DFT results

[r²SCAN on HSE06 geometries] C (Fd3̄m), Li_C defect, charge -2, spin 1/2, about C3v symmetry, nucleus: C with 4 C at 1.49 to 1.55 Å, 1.49 Å from the atom with the most spin, mean of 3 alike (remark: in a test radical the isotropic part was over 25% off the all-electron value): isotropic ¹³C hyperfine coupling constant = -13.0 MHz, axial component b of the carbon-13 hyperfine tensor (A∥ = a + 2b) = 1.44 MHz